{"compound": "W2S3Se", "space_group": "P-3m1, #164", "method": "HSE06@PBE", "computed band gap [eV]": 1.1}
{"compound": "cubic SrTiO3", "system": "uniaxial strain ∥ [001]: +1%", "method": "GW (G₀W₀@PBEsol)", "computed band gap [eV]": 3.2, "expt.": "unstrained SrTiO3 (perovskite, Pm-3m): band gap = 3.3 eV"}
{"compound": "Si5Ge2Sn3", "space_group": "R3m, #160", "system": "(0001) in-plane biaxial strain of -4.5%", "method": "r2SCAN meta-GGA", "electronic density of states near the Fermi level (within about 0.2 eV) [states/eV per atom]": 0.262}
{"compound": "Co2Cu2Al", "space_group": "I4/mmm", "method": "WC", "electronic density of states near the Fermi level (within about 0.2 eV) [states/eV per atom]": 1.019, "spin polarization near E_F [%]": -62.87, "highest spin moment of any atom [μ_B]": 0.695}
{"compound": "CuSn4", "space_group": "Ccce, #68", "system": "(010) in-plane biaxial strain of -1.5%", "method": "DFT (PBE)", "first-shell Sn bond distance (max.) [Å]": 3.358, "strain perpendicular to the (010) plane [%]": 0.781}
{"compound": "Si4C3Ge", "space_group": "Pm", "system": "-2% biaxial strain in the (001) plane", "method": "DFT-LDA", "electronic density of states near the Fermi level (within about 0.2 eV) [states/eV per atom]": 0.117}
{"compound": "VPbO4", "space_group": "Cmmm, #65", "method": "PET-OMat-S (machine-learned potential)", "remark": "not the ground state", "lowest zone-center optical phonon frequency (negative if imaginary) [cm-1]": 93.38}
{"compound": "Tl2MnCoBr6", "space_group": "P-3m1, #164", "method": "DFT (PBE)", "electronic density of states near the Fermi level (within about 0.2 eV) [states/eV per atom]": 0.709, "highest spin moment of any atom [μ_B]": 4.230}
{"compound": "LuTlAsCl", "system": "sheet", "method": "DFT (PBE)", "computed minimum vertical band gap [eV]": 2.427}
{"compound": "RbAgI2", "space_group": "P-3m1, #164", "system": "at a pressure of 2 GPa", "method": "WC", "lowest zone-center optical phonon frequency (negative if imaginary) [cm-1]": 65.14}
{"compound": "PbSbAsO6", "space_group": "P-31c, #163", "system": "(0001) in-plane biaxial strain of +2.4%", "method": "DFT (PBEsol)", "average volume per atom [Å3/atom]": 14}
{"compound": "BaAl4", "space_group": "I4/mmm", "system": "at 8 GPa", "method": "MS2", "electronic density of states near the Fermi level (within about 0.2 eV) [states/eV per atom]": 0.221}
{"compound": "TiTaW2Co12", "space_group": "Amm2, #38", "method": "EAM (force field)", "bulk elastic modulus [GPa]": 189}
{"compound": "Al3NP2", "space_group": "C222, #21", "system": "uniaxial strain ∥ [100]: +2%", "method": "DFT (PBEsol)", "lattice parameter along the a axis [Å]": 5.195, "b lattice parameter [Å]": 15.06, "unit-cell edge length c [Å]": 5.076, "volumetric mass density [g/cm³]": 2.624, "mean distance to the closest neighbouring atom [Å]": 2.099, "min. P–1NN distance [Å]": 2.302}
{"compound": "InGa2N3", "space_group": "Cm, #8", "system": "(100) in-plane biaxial strain of +1%", "method": "PBE0@PBE", "computed minimum vertical band gap [eV]": 2.063}
{"compound": "In4AlPAs4", "space_group": "I4mm", "method": "PET-OMAD-S (machine-learned potential)", "arithmetic mean of the Voigt and Reuss shear moduli [GPa]": 28.61, "isotropic Young's modulus in the Voigt–Reuss–Hill (VRH) scheme [GPa]": 74.97, "C11 [GPa]": 107.8, "C12 [GPa]": 74.48, "C13 [GPa]": 29.53, "C33 [GPa]": 115.4}
{"compound": "MnFeCo2", "space_group": "I-4m2", "method": "PET-OMat-S (machine-learned potential)", "remark": "not the ground state", "average volume per atom [Å3/atom]": 11}
{"compound": "YSc2AlN4", "space_group": "Cccm, #66", "method": "DFT-LDA", "remark": "doubtful", "electron effective mass m* [m₀]": 0.22}
{"compound": "tetragonal BaTiO3", "method": "GW (G₀W₀@PBE)", "computed band gap [eV]": 3.3, "expt.": "band gap = 3.2 eV (tetragonal, approximate)"}
{"compound": "W6ZnSiS6", "space_group": "P-6, #174", "method": "PET-OMAD-S (machine-learned potential)", "formation enthalpy [eV atom⁻¹]": -0.2}
{"compound": "GeBiAsTe4", "space_group": "I-4m2, #119", "method": "DFT (PBEsol)", "average volume per atom [Å3/atom]": 30}
{"compound": "PbCaRu2O6", "space_group": "I-42m", "method": "DFT (PBE)", "formation enthalpy [eV atom⁻¹]": -1.4}
{"compound": "Cr3Si", "space_group": "Pm-3n", "system": "+6.75% shear strain between [110] and [001]", "method": "DFT-LDA", "electronic density of states near the Fermi level (within about 0.2 eV) [states/eV per atom]": 0.683}
{"compound": "NbWSi", "space_group": "P-62m, #189", "method": "DFT (PBEsol)", "volumetric mass density [g/cm³]": 11.12, "mean distance to the closest neighbouring atom [Å]": 2.553, "lattice parameter along the a axis [Å]": 6.904, "unit-cell edge length c [Å]": 3.309, "avg. NN distance at the W site (12 neighbors) [Å]": 2.814}